First-principles data

ordered Sn0.4Si0.4Ge0.2 (space group R3m, no. 160), uniaxially strained by -2.4% along [0001] by PET-OMat-S (machine-learned potential) (remark: without LO-TO splitting) → maximum zone-center phonon frequency (no LO-TO splitting) 383 cm^-1
alpha-ditantalum carbide, [11-20], [1-100] shear strain component = +1.2% by PBEsol (remark: without LO-TO splitting) → maximum zone-center phonon frequency (no LO-TO splitting) 675 cm^-1